DFT results

[PBEsol] monoclinic AgCdSbS4 (C2), C2 ordering: volume = 23.8 Å³/atom
[r²SCAN+rVV10] PtN2 (Pa-3), -1% biaxial strain in the (111) plane: volume = 9.2 Å³/atom
[r2SCAN] tetragonal CoPd3Ni4 (P4/mmm): volume = 12.4 Å³/atom
[r2SCAN] tetragonal Li2MgSnSe4 (I-4): volume = 25.8 Å³/atom
[r²SCAN+D3(BJ)] C6H4F4Br2N2 (P-1): volume = 13.3 Å³/atom
[MS-PBEl] orthorhombic WRu6Ti5 (Cmmm): volume = 14.5 Å³/atom
[PBEsol] tetragonal Ru3Co3Pt2Ni2 (P4mm): volume = 12.2 Å³/atom
[r²SCAN+rVV10] rhombohedral Ni2S3 (nickel(III) sulfide) (R-3m), at 4.5 GPa: volume = 14.1 Å³/atom
[PBEsol] tetragonal ordered Hf0.5Zr0.5TiVRu (P-4m2) (remark: not the ground state): volume = 15.8 Å³/atom
[SevenNet-0 (machine-learned potential)] tetragonal NbMo2CrN2 (P4mm): volume = 12.1 Å³/atom
[vdW-DF2] Y2OsNiGe4 (Amm2): volume = 20.6 Å³/atom
[HSE06] monoclinic Mg3CdZn2Se6 (Cm): volume = 25.6 Å³/atom